Computed values

filled skutterudite LaOs4P12, r2SCAN structure
functional: r2SCAN + Boltzmann transport with a constant mean free path
remark: not checked against measurements
Δρ⊥/ρ0 (orbital, averaged over three axes, Bλ = 100 T·nm): 0.78 %
Δρ⊥/ρ0 (orbital, averaged over three axes, Bλ = 1000 T·nm): 31 %
orbital Δρ/ρ (B ∥ I, three-axis average, Bℓ = 100 T nm): 0.49 %
orbital Δρ/ρ (B ∥ I, three-axis average, Bℓ = 1000 T nm): 22 %

Cs7O in P-6m2, r2SCAN structure
functional: HSE06 + Boltzmann transport with a constant mean free path
remark: not checked against measurements
Δρ⊥/ρ0 (orbital, averaged over three axes, Bλ = 100 T·nm): 14 %
Δρ⊥/ρ0 (orbital, averaged over three axes, Bλ = 1000 T·nm): 210 %
orbital Δρ/ρ (B ∥ I, three-axis average, Bℓ = 100 T nm): 7.1 %
orbital Δρ/ρ (B ∥ I, three-axis average, Bℓ = 1000 T nm): 59 %

low-temperature LaIr2Si2, r2SCAN structure
functional: HSE06 + Boltzmann transport with a constant mean free path
remark: not checked against measurements
Δρ⊥/ρ0 (orbital, averaged over three axes, Bλ = 100 T·nm): 0.33 %
Δρ⊥/ρ0 (orbital, averaged over three axes, Bλ = 1000 T·nm): 15 %
orbital Δρ/ρ (B ∥ I, three-axis average, Bℓ = 100 T nm): 0.18 %
orbital Δρ/ρ (B ∥ I, three-axis average, Bℓ = 1000 T nm): 12 %

Pt3Sb in I4/mmm, r2SCAN structure
functional: r2SCAN+SOC + Boltzmann transport with a constant mean free path
remark: not checked against measurements
Δρ⊥/ρ0 (orbital, averaged over three axes, Bλ = 100 T·nm): 1.2 %
Δρ⊥/ρ0 (orbital, averaged over three axes, Bλ = 1000 T·nm): 53 %
orbital Δρ/ρ (B ∥ I, three-axis average, Bℓ = 100 T nm): 0.19 %
orbital Δρ/ρ (B ∥ I, three-axis average, Bℓ = 1000 T nm): 4.2 %